Within DFT (r2SCAN), tetragonal CdCu4S8Sn2Zn in P-42m is found to have an elastic shear modulus of 28 GPa and an elastic modulus (E) of 75 GPa.

Within DFT (r2SCAN), LaPd6Sn4 in P-6m2 is found to have an elastic shear modulus of 24 GPa and an elastic modulus (E) of 67 GPa.